DFT-r2SCAN predicts that In2SnS (I-42d) has a length of lattice vector a of 6.233 Å, a unit cell dimension c of 12.79 Å, a D_calc of 5.085 g/cm3, an avg. NN distance rNN of 2.694 Å, a minimum first-shell coordination distance d_min of S of 2.665 Å and a maximum distance from S to its first-shell neighbors of 2.665 Å. DFT-PBEsol gives Zr5Nb3Pd2 (Amm2) a ΔHf of -0.13 eV atom⁻¹.